Task: estimate the DFT (r2SCAN) result for NaHg4F5 [I4/mmm, no. 139].
Answer: V/N 16.9 Å³/atom

Q: What does DFT (r2SCAN) give for KLiBe2As2 [P-3m1, no. 164]?
A: The V/N is 18.9 Å³/atom.